DFT results

- *CH3CH2I → *C2H5 + *I on CO*-precovered Ru(0001), 9.8 CO* nm⁻², in-plane cell area 1.02 nm²: optB88-vdW//rev-vdW-DF2 (remark: the same calculation in rev-vdW-DF2 missed its lab check on clean surfaces' barriers; any barrier to entering the layer is left out) apparent activation energy relative to the gas-phase reactant -0.66 eV
- the reaction Mo(PhMe)2* → Mo(PhMe)* + PhMe* on Mo(110) precovered with 9.1 O per nm², 1.75 nm² cell: RPBE//rev-vdW-DF2 (remark: the barrier may be too high, as the path starts above the reactants' lowest state; the path may rise further; any barrier to entering the layer is left out; only an estimate, as no saddle converged) apparent activation energy relative to the gas-phase reactant 2.63 eV
- reaction Ir(EtCp)(cod)* → Ir(cyclo[C(CHCH3)CHCHCHCH])(cod)* + H* on Ir(211) precovered with 7.7 O per nm², 1.82 nm² cell, cod: 1,5-cyclooctadiene: rev-vdW-DF2 (remark: this method missed its lab check on clean surfaces' barriers; any barrier to entering the layer is left out) apparent activation energy relative to the gas-phase reactant -1.05 eV
- the reaction CH3CH(CH3)OH* → CH3CH(CH3)O* + H* on Rh(111) precovered with 1.9 (EtCp) per nm², 1.57 nm² cell: rev-vdW-DF2 (remark: this method missed its lab check on clean surfaces' barriers; any barrier to entering the layer is left out) apparent activation energy relative to the gas-phase reactant -0.06 eV